Calculated properties

| Crystal | Space group | Case | Method | Remark | Result | experimental value |
|---|---|---|---|---|---|---|
| V3Li | Cmmm | - | DFT (r2SCAN) | - | DOS within ~0.2 eV of E_F 0.952 states/eV per atom; average Fermi velocity 3.140 10⁵ m/s; Drude plasma energy ħω_p averaged over directions 4.949 eV; orientationally averaged ρλ figure of merit 8.040 10⁻¹⁶ Ω m² | - |
| InSbSe3 | #11 | - | r2SCAN+D3(BJ) | - | density 5.927 g/cm³; average nearest-neighbor distance 2.721 angstrom; lattice parameter along the a axis 6.903 angstrom; unit cell dimension b 3.973 angstrom; c-axis lattice parameter 9.675 angstrom; lattice angle β of the conventional cell 90.62 degrees | InSbSe3 (α, orthorhombic): density = 6.07 g/cm³ |
| Y3ScCu4Si4 | #12 | - | DFT (r2SCAN) | doubtful: the cell and its end members may not have kept one structure | excess enthalpy over a mechanical mixture of P63/mmc YCuSi and P63/mmc ScCuSi 11.8 meV atom⁻¹ | - |
| AlBN2 | R3m | +1.5% shear strain between [1-100] and [0001] | DFT (r2SCAN) | - | average nearest-neighbor distance 1.651 angstrom; shortest N–neighbor distance in the first coordination shell 1.519 angstrom; maximum first-shell bond length around nitrogen 1.875 angstrom | - |
| Co4N | Pm-3m | +1% uniaxial strain along [111] | PET-OMat-S (machine-learned potential) | - | atomic volume 10 Å^3/atom | - |
| TaAu3 | #187 | - | DFT (PBEsol) | - | in-plane ρλ product 10.26 10⁻¹⁶ Ω m²; ρλ along the c-axis 13.86 10⁻¹⁶ Ω m² | - |
| ordered Mg0.6Cd0.4O | #139 | using the Mg3Zn2O5 cell parameters | DFT (PBEsol) | - | calculated lowest direct band-gap energy E_dir 2.264 eV | - |
| PtNiO4 | P2/m | - | rVV10 | - | bulk modulus 81 GPa | - |
| B2NP | #122 | biaxial ε_∥ = -1.2%, (001) plane | hybrid DFT (HSE06) | - | calculated lowest direct band-gap energy E_dir 3.577 eV | - |
| CdAgCu | #107 | - | hybrid DFT (HSE06) | - | atomic volume 17 Å^3/atom | - |
| Cd2Zn4S3Se3 | P3m1 | -0.5% biaxial strain in the (10-10) plane | DFT (r2SCAN) | without LO-TO splitting | highest phonon wavenumber at q = 0 (without LO–TO splitting) 327 cm-1 | - |
| K3HCl2 | #164 | using the Rb3HCl2 cell parameters | DFT (r2SCAN) | - | calculated band gap E_g 3.6 eV | - |